With rev-vdW-DF2, we obtain for the elementary step *Al(CH3CH(CH2)CH3)(Me-amd) → *Al(CH3CH(CH2)CH3) + *Me-amd on the Al/Ni termination of NiAl(110) (Me-amd: N,N'-dimethylacetamidinate) (remark: the saddle has no imaginary mode on a rigid slab) a length of the breaking Al-N bond in the transition state of 3.28 Å, a Q_ads^TS (Bader, net) of -0.07 e and a ZPE difference between transition state and initial state of 0.00 eV.
With rev-vdW-DF2, we obtain for the reaction Al(N(CH3)2)I2* → AlI2* + N(CH3)2* on Al-terminated γ-TiAl(110) a length of the breaking Al-N bond in the transition state of 3.29 Å, a transition-state imaginary-mode wavenumber with immobile slab atoms, sign dropped of 75 cm-1, a Q_ads^TS (Bader, net) of -1.49 e and a ZPE difference between transition state and initial state of -0.05 eV.
Calculations on the surface reaction Al(N(CH3)2)2(Me-amd)(ads) → Al(N(CH3)2)2(ads) + Me-amd(ads) on RhAl(110) with Al/Rh termination (Me-amd: N,N'-dimethylacetamidinate) with rev-vdW-DF2 (remark: the barrier may be far too high, as the path may not begin at the reactant's lowest pose) yield a length of the breaking Al-N bond in the transition state of 2.36 Å, a transition-state imaginary-mode wavenumber with immobile slab atoms, sign dropped of 75 cm-1, a Q_ads^TS (Bader, net) of -0.40 e and a ZPE difference between transition state and initial state of -0.06 eV.
With rev-vdW-DF2, we obtain for the reaction AlH(Me-amd)* → AlH* + Me-amd* on Al-terminated θ-CuAl2(001) (Me-amd: N,N'-dimethylacetamidinate) a length of the breaking Al-N bond in the transition state of 2.80 Å, a transition-state imaginary-mode wavenumber with immobile slab atoms, sign dropped of 61 cm-1, a Q_ads^TS (Bader, net) of -0.90 e and a ZPE difference between transition state and initial state of -0.01 eV.